DFT results

DFT-r2SCAN run on Cu5InGe (P4/mmm) finished: ε2^inter(3 eV) = 8.2, ε2^inter(5 eV) = 6.3
DFT-r2SCAN run on VFePd6 intermetallic (P4/mmm) finished: ε2^inter(3 eV) = 16, ε2^inter(5 eV) = 5.3
DFT-r2SCAN run on Pt2B (platinum boride) (Fm-3m) finished: ε2^inter(0.5 eV) = 13, ε2^inter(0.75 eV) = 11, ε2^inter(1 eV) = 12, ε2^inter(1.25 eV) = 14, ε2^inter(1.5 eV) = 14, ε2^inter(2 eV) = 17
DFT-r2SCAN run on ScZr2Ru3 intermetallic (P4/mmm) finished: ε2^inter(3 eV) = 19, ε2^inter(5 eV) = 13
DFT-r2SCAN run on Ba2Ag3AuIn4 (P-4m2) finished: ε2^inter(3 eV) = 5.0, ε2^inter(5 eV) = 5.2
r2SCAN+rVV10 run on SnSbAs (Imm2) finished: ε2^inter(3 eV) = 16, ε2^inter(5 eV) = 5.0
DFT-r2SCAN run on Ca2Zn5Si3 (calcium zinc silicide) (P4mm) finished: ε2^inter(0.5 eV) = 11, ε2^inter(0.75 eV) = 10, ε2^inter(1 eV) = 20, ε2^inter(1.25 eV) = 19, ε2^inter(1.5 eV) = 17, ε2^inter(2 eV) = 18
DFT-r2SCAN run on MgNi5P (magnesium nickel phosphide) (P4/mmm) finished: ε2^inter(0.5 eV) = 33, ε2^inter(0.75 eV) = 43, ε2^inter(1 eV) = 52, ε2^inter(1.25 eV) = 44, ε2^inter(1.5 eV) = 43, ε2^inter(2 eV) = 21